Calculations on Mg2Zn3Ga8 (space group C2/m) with r2SCAN meta-GGA yield a bare plasma frequency ωpl of 4.65 eV, a Fermi velocity vF (rms) of 7.85 ×10⁵ m/s, a figure of merit ρ0λ of 18.9 ×10⁻¹⁶ Ω m², a lowest Drude plasma frequency of 4.01 eV, an ωp,max of 5.33 eV and a ρλ along the most favorable axis of 14.6 ×10⁻¹⁶ Ω m². Calculations on IrMgLa4 (space group F-43m, No. 216) with r2SCAN meta-GGA yield a bare plasma frequency ωpl of 1.39 eV, a Fermi velocity vF (rms) of 1.64 ×10⁵ m/s and a figure of merit ρ0λ of 45.8 ×10⁻¹⁶ Ω m². Calculations on BiSn2Ba2 (space group Cmmm, No. 65) with r2SCAN+rVV10 yield a bare plasma frequency ωpl of 3.03 eV, a Fermi velocity vF (rms) of 6.33 ×10⁵ m/s, a figure of merit ρ0λ of 37.3 ×10⁻¹⁶ Ω m², a lowest Drude plasma frequency of 2.46 eV, an ωp,max of 3.32 eV and a ρλ along the most favorable axis of 30.9 ×10⁻¹⁶ Ω m². With r2SCAN meta-GGA, we obtain for CuPd12Mg3 (space group P4/mmm, No. 123) a bare plasma frequency ωpl of 5.11 eV, a Fermi velocity vF (rms) of 3.89 ×10⁵ m/s, a figure of merit ρ0λ of 9.31 ×10⁻¹⁶ Ω m², a lowest Drude plasma frequency of 4.89 eV, an ωp,max of 5.21 eV and a ρλ along the most favorable axis of 8.90 ×10⁻¹⁶ Ω m². With r2SCAN meta-GGA, we obtain for AuPtY (space group Cmcm, No. 63) a bare plasma frequency ωpl of 4.54 eV, a Fermi velocity vF (rms) of 5.81 ×10⁵ m/s, a figure of merit ρ0λ of 14.8 ×10⁻¹⁶ Ω m², a lowest Drude plasma frequency of 4.28 eV, an ωp,max of 4.73 eV and a ρλ along the most favorable axis of 13.5 ×10⁻¹⁶ Ω m². With r2SCAN meta-GGA, we obtain for Ca4AuN2 (space group Cmcm) a bare plasma frequency ωpl of 2.81 eV, a Fermi velocity vF (rms) of 4.94 ×10⁵ m/s, a figure of merit ρ0λ of 32.2 ×10⁻¹⁶ Ω m², a lowest Drude plasma frequency of 1.06 eV, an ωp,max of 4.31 eV and a ρλ along the most favorable axis of 14.5 ×10⁻¹⁶ Ω m². With r2SCAN meta-GGA, we obtain for MgSc2CSb (space group P4/mmm, No. 123) a bare plasma frequency ωpl of 3.46 eV, a Fermi velocity vF (rms) of 4.76 ×10⁵ m/s, a figure of merit ρ0λ of 20.1 ×10⁻¹⁶ Ω m², a lowest Drude plasma frequency of 3.30 eV, an ωp,max of 3.76 eV and a ρλ along the most favorable axis of 18.1 ×10⁻¹⁶ Ω m². With r2SCAN meta-GGA, we obtain for Bi2Pd6P (space group Fm-3m, No. 225) a bare plasma frequency ωpl of 4.34 eV, a Fermi velocity vF (rms) of 6.97 ×10⁵ m/s and a figure of merit ρ0λ of 19.3 ×10⁻¹⁶ Ω m². With r2SCAN meta-GGA, we obtain for GaSc3S2 (space group Immm, No. 71) a bare plasma frequency ωpl of 3.04 eV, a Fermi velocity vF (rms) of 5.89 ×10⁵ m/s, a figure of merit ρ0λ of 31.6 ×10⁻¹⁶ Ω m², a lowest Drude plasma frequency of 2.71 eV, an ωp,max of 3.39 eV and a ρλ along the most favorable axis of 26.2 ×10⁻¹⁶ Ω m². Calculations on InSr3O (space group C2/m, No. 12) with r2SCAN+rVV10 yield a bare plasma frequency ωpl of 1.89 eV, a Fermi velocity vF (rms) of 3.87 ×10⁵ m/s, a figure of merit ρ0λ of 60.6 ×10⁻¹⁶ Ω m², a lowest Drude plasma frequency of 0.71 eV, an ωp,max of 3.01 eV and a ρλ along the most favorable axis of 26.5 ×10⁻¹⁶ Ω m². Calculations on InCa3 (space group P63/mmc, No. 194) with r2SCAN meta-GGA yield a bare plasma frequency ωpl of 1.53 eV, a Fermi velocity vF (rms) of 3.09 ×10⁵ m/s, a figure of merit ρ0λ of 68.6 ×10⁻¹⁶ Ω m², a lowest Drude plasma frequency of 1.52 eV, an ωp,max of 1.53 eV and a ρλ along the most favorable axis of 67.7 ×10⁻¹⁶ Ω m². Calculations on CaHfAsP (space group R3m) with r2SCAN meta-GGA yield a bare plasma frequency ωpl of 2.07 eV, a Fermi velocity vF (rms) of 5.83 ×10⁵ m/s, a figure of merit ρ0λ of 68.1 ×10⁻¹⁶ Ω m², a lowest Drude plasma frequency of 1.72 eV, an ωp,max of 2.22 eV and a ρλ along the most favorable axis of 60.5 ×10⁻¹⁶ Ω m². Calculations on BiMg3Sc4 (space group C2/m, No. 12) with r2SCAN meta-GGA yield a bare plasma frequency ωpl of 2.69 eV, a Fermi velocity vF (rms) of 2.86 ×10⁵ m/s, a figure of merit ρ0λ of 21.7 ×10⁻¹⁶ Ω m², a lowest Drude plasma frequency of 2.09 eV, an ωp,max of 3.37 eV and a ρλ along the most favorable axis of 14.7 ×10⁻¹⁶ Ω m². With r2SCAN meta-GGA, we obtain for Zr6C5 (space group C2/c, No. 15) a bare plasma frequency ωpl of 3.18 eV, a Fermi velocity vF (rms) of 4.65 ×10⁵ m/s, a figure of merit ρ0λ of 23.4 ×10⁻¹⁶ Ω m², a lowest Drude plasma frequency of 2.69 eV, an ωp,max of 3.50 eV and a ρλ along the most favorable axis of 19.7 ×10⁻¹⁶ Ω m². Calculations on SrSi6 (space group Cmcm, No. 63) with r2SCAN meta-GGA yield a bare plasma frequency ωpl of 4.53 eV, a Fermi velocity vF (rms) of 7.76 ×10⁵ m/s, a figure of merit ρ0λ of 20.6 ×10⁻¹⁶ Ω m², a lowest Drude plasma frequency of 2.16 eV, an ωp,max of 7.10 eV and a ρλ along the most favorable axis of 9.22 ×10⁻¹⁶ Ω m². With r2SCAN meta-GGA, we obtain for Co4NbYB4 (space group P4/mmm, No. 123) a bare plasma frequency ωpl of 3.78 eV, a Fermi velocity vF (rms) of 3.13 ×10⁵ m/s, a figure of merit ρ0λ of 11.7 ×10⁻¹⁶ Ω m², a lowest Drude plasma frequency of 3.64 eV, an ωp,max of 4.05 eV and a ρλ along the most favorable axis of 10.6 ×10⁻¹⁶ Ω m².